DFT results

Within RPBE-D3//r2SCAN+rVV10, TMA adsorbed on Cl-terminated Si(111) with one Cl per outermost Si atom (not dissociated, surface concentration 0.87E14 cm-2) (remark: not checked against measurements; at best metastable, as a reacted form is lower in r2SCAN+rVV10) is found to have an E(adsorbate/surface) − E(surface) − ½E(Al2Me6) of 0.07 eV.
Within DFT-HSE06, amorphous gallium zinc oxide (2:1 Ga:Zn) with one O replaced by F (Ga–O bond distances of 1.86, 1.92 and 2.02 Å at this oxygen site before the defect is introduced) (remark: a learned potential made the glass; not checked against measurements; one site in one model) is found to have a (-/+) thermodynamic transition level below the conduction band edge of -0.03 eV.
Within LAK, Mg3Pd in P63cm (r2SCAN-relaxed structure) is found to have a ballistic conductance per unit area across the (0001) plane of 0.607 ×10¹⁵ S/m², a ballistic conductance per unit area across the (10-10) plane of 0.547 ×10¹⁵ S/m², a ballistic conductance per unit area across the (11-20) plane of 0.561 ×10¹⁵ S/m² and a ballistic conductance per unit area across the (10-11) plane of 0.590 ×10¹⁵ S/m².
Within r2SCAN ΔSCF on r2SCAN+rVV10 geometries, a surface N atom (bonded to 2 H and Si; accepting an H bond from N; level with the surface's top heavy atom; one of 9 alike) of β-Si3N4(0001) surface with 6.0 NH2 and 6.0 NH groups per nm² (remark: its lab check passed, but had no case like this) is found to have a N 1s core ionization energy (vacuum-level reference, calibrated using one measured peak) of 402.16 eV, a N 1s binding energy shift relative to the substrate peak of 1.74 eV, a N 1s core-level shift excluding final-state screening, relative to the same line of the substrate of 0.74 eV and a relaxation contribution to the N 1s chemical shift with respect to the substrate peak of 1.00 eV.
an isolated pair of neutral Sr and Bi atoms (lowest electronic state found, head-on collision, by centre-of-mass energy) was studied in scalar-relativistic MP2 (remark: not checked against measurements; lacks spin-orbit coupling, which matters here), where its minimum approach distance at an energy of 3 eV equals 2.240 Å, its minimum approach distance at an energy of 10 eV equals 1.929 Å, its minimum approach distance at an energy of 30 eV equals 1.617 Å and its minimum approach distance at an energy of 100 eV equals 1.281 Å.
Within RPBE, sigma-5 (310)[001] symmetric tilt grain boundary in fcc Au with Tl impurity (solute concentration at the boundary of 1 atom/0.54 nm²) (remark: only its sign in r2SCAN was checked against measurements) is found to have a ΔW_sep per solute atom (Rice-Wang), solute at the most stable site of either fracture surface, negative for embrittlement of -0.58 eV.
Within r2SCAN+rVV10//rev-vdW-DF2, CNC(CH3)NCO(a) → CH3C(N)NC(a) + CO(a) on the iridium (111) surface (remark: not checked against measurements) is found to have a ΔE_rxn (species adsorbed separately) of -0.39 eV.
Within r2SCAN on HSE06 geometries, the point defect P_Si in hafnium orthosilicate (HfSiO4) in I41/amd (charge -2, spin 1/2, about C1 symmetry, nucleus: Si with 4 O at 1.66 to 1.75 Å and 1 P at 2.44 Å, 2.44 Å from the atom with the most spin) (remark: this charge is never the stable one) is found to have a net spin within the atom's Voronoi cell of 0.038 electrons.
The reaction O-H* + SnCl4 → O-SnCl3* + HCl (first ligand exchange) on hydroxylated β-Ga2O3(010), with 5.8 terminal OH and 5.8 bridging OH per nm² (1.37 nm² cell) was studied in r2SCAN+rVV10 (remark: the saddle covers only part of the step), where its d(H–Cl) at the TS (bond formed) equals 1.71 Å, its d(Sn–O) at the TS (bond formed) equals 2.03 Å, its TS bond length of the O–H bond that is cleaved equals 1.08 Å, its TS bond length of the Sn–Cl bond that is cleaved equals 3.42 Å and its lower bound on the imaginary mode frequency at the first-order saddle point equals 45 cm⁻¹.
Within ωB97M-V//ωB97X-D3(BJ), gaseous Zr(SiH3)3 (name: tris(silyl)zirconium) (remark: not checked against measurements) is found to have an adiabatic IE with rearrangement upon ionization of 5.66 eV.
Within ωB97M-V/SMD//B3LYP-D4, the first transition state in the aqueous cleavage of the Si-N bond of Si(OH)F2-NHSiH3 (a cluster model of silicon nitride) by H3PO4 (3 further explicit waters, etchant at 1 mol/L, associative path; at this point: Si-O forms) is found to have a Si-N Wiberg bond order (bond to the leaving group) of 0.78, an IAO atomic charge at the Si centre of 1.96 e, an IAO partial charge of the leaving nitrogen atom of -1.19 e and a Wiberg bond index of the forming Si–O bond of 0.19.
Within r2SCAN+rVV10, a vacuum-separated Hf0.5Zr0.5O2 (112) slab containing 8 cation planes and constructed from the tetragonal structure (space group P42/nmc) (Miller indices referred to a 3.6 × 3.6 × 5.2 Å cell, alternating Hf and Zr planes, 1 HF adsorbed per 37 Å² cell on each surface) (remark: not checked against measurements; it may have no barrier to the lower form; sensitive to the arrangement of H; only metastable) is found to have a mean bond length of F bound to 1 cation (at the face with the higher vacuum level) of 1.94 Å, a mean Bader charge of F bound to 1 cation (at the face with the higher vacuum level) of -0.72 e, a mean bond length of oxygen with 3 cation neighbours on the face of higher vacuum level E_vac of 2.09 Å, a mean QTAIM charge of O coordinated by 3 cations at the surface with the higher vacuum level of -1.30 e, a mean d(cation–OH) for OH bonded to 1 cation on the face with higher E_vac of 1.92 Å and a mean q_Bader of OH bound to 1 cation (face with higher E_vac) of -0.61 e.
Within transition-state theory on optB88-vdW//r2SCAN+rVV10, MoO2Cl2 adsorbed on a full inhibitor layer of butyltrihydroxysilane (bound by Si(nBu)(OH)3 + OH* → SiC4H11O3* + H2O; 3.6 per nm²) on amorphous Al2O3 with 7.2 OH/nm² (1.11 nm² periodic slab model) (remark: not checked against measurements; one patch of a glass that a learned potential made; the slab has a lower form; with estimated vibrations) is found to have an activation energy for molecular desorption from the Arrhenius equation at 400 °C of 0.70 eV, a log10[k_des,mol (s⁻¹)] at 250 °C of 10.5, a log10[k_des,mol (s⁻¹)] at 400 °C of 12.1 and a log10[k_des,mol (s⁻¹)] at 550 °C of 13.0.
The (111) coherent twin boundary in aluminium antimonide (AlSb) in F-43m (rotation twin, hole density of 10×10²⁰ /cm³ in the valence band) was studied in LDA on r2SCAN geometries (remark: not checked against measurements), where its fault energy per unit area equals 8.8 mJ/m².
Within DFT-r2SCAN, zinc blende GaN with Y on 41.7% of the cation sites (stress-free, one quasi-random Ga28Y20N48 cell) (remark: not checked against measurements) is found to have a lattice constant a of 4.811 Å.
the reaction RuH2(PF3)4* + H* → RuH(PF3)4* + H2* on Ru(0001) was studied in r2SCAN+rVV10//rev-vdW-DF2 (remark: the same calculation in rev-vdW-DF2 missed its lab check; an adsorbed state has a lower form, perhaps behind a barrier; only an estimate, as no saddle converged; the top lies below the separated reactants or products), where its transition-state energy relative to the separately adsorbed reactants equals -0.95 eV.
SiH2(NHtBu)2 adsorbed on α-cristobalite SiO2(101) with 4.9 single silanols per nm² (not dissociated, surface concentration 0.61E14 cm-2) was studied in RPBE-D3//r2SCAN+rVV10 (remark: the same calculation in r2SCAN+rVV10 missed its lab check), where its energy of adsorption, negative when adsorption is favorable equals -1.07 eV.
Within DFT-r2SCAN, a Zn atom (neighbours O at 1.86, 1.86 and 1.98 Å; nearest metal Zn at 3.01 Å; 2.18 Å from the defect) at an O vacancy (charge +1; the missing O was bonded to 2 In, 1 Ga and 1 Zn; nearest metals In at 1.9 Å, Zn at 2.2 Å, Ga at 2.3 Å, In at 2.8 Å and Zn at 3.7 Å) in amorphous multicomponent oxide with In, Ga and Zn cations in a mole ratio of 2:1:3 (remark: a learned potential made the glass; this form is never the stable one in HSE06) is found to have an atomic s spin population ρs in the PAW sphere of 0.001 electrons, a p spin population ρp inside the atom's PAW sphere of 0.011 electrons and a nd↑ − nd↓ in the atom's PAW sphere of 0.015 electrons.
the gas-phase reaction HN(CH3)2 → CH3NHCH2 + H was studied in PBE0-D3(BJ) (remark: not checked against measurements), where its ΔH_298K of reaction equals 368.1 kJ/mol and its entropy change on reaction at a temperature of 298 K and a pressure of 1 bar equals 126 J/(mol K).
Within ωB97X-D3(BJ), gaseous RuOCl4 (name: tetrachlorooxoruthenium) is found to have a net atomic charge of ruthenium in the Hirshfeld scheme of 0.69 e, a net atomic charge of oxygen in the Hirshfeld scheme of -0.12 e and a Hirshfeld charge per Cl atom of -0.14 e.
the transition state in the aqueous oxidation of the Si-Si bond of Si(BH3⁻)(SiH3)(OH)-SiH3 (a cluster model of silicon with boron) by H2O2 (3 further explicit waters, etchant at 1 mol/L, one-step oxidation; at this point: 2 Si-O bonds form, Si-Si breaks, O-O breaks and 5 H transfers) was studied in ωB97M-V/SMD//B3LYP-D4, where its Si-Si WBO (bond to leaving group) equals 0.73, its IAO atomic charge at the Si centre equals 0.72 e, its IAO partial charge of the leaving silicon atom equals 0.40 e and its Wiberg bond index of the forming Si–O bond equals 0.10.
Within DFT-r2SCAN, tin segregated at the Cu(111)∥Ru(0001) coincidence interface (substituting on the most compressed Cu site, one solute atom per 0.72 nm², matched at 13:12 surface cells, rotated by 16.1°, Ru strained by -2.7% and -2.7%) (remark: not checked against measurements; an idealized interface, with no sites tried inside the Ru) is found to have a segregation energy relative to a substitutional site in bulk Cu (negative = favorable segregation) of 0.08 eV.
Within HSE06 ΔSCF, an O atom (bonded to 4 Hf at 2.11 to 2.53 Å; 4.5 Å from the defect's centre; 3.4 Å into the amorphous HfO2 from the interface) at an O vacancy (charge +2; 4.1 Å into the amorphous HfO2 from the interface) in a stack of amorphous HfO2/amorphous Al2O3 heterostructure (remark: atoms' shifts narrowly missed their lab check; one small model of the interface) is found to have an O 1s BE shift vs. the same atom without the defect of 0.35 eV.
The reaction Ru(dmbd)(CO)3 → Ru(dmbd)(CO)2* + CO* (dissociative adsorption; dmbd = 2,3-dimethylbutadiene) on clean (100) surface of TiN (1.16 nm² simulation cell) was studied in RPBE//r2SCAN+rVV10 (remark: r2SCAN+rVV10 missed its lab check on barriers), where its activation barrier from the adsorbed state equals 0.61 eV, its saddle-point energy relative to the separated reactants equals 1.27 eV and its Ea,overall (largest energy increase from any state to a later one) equals 1.27 eV.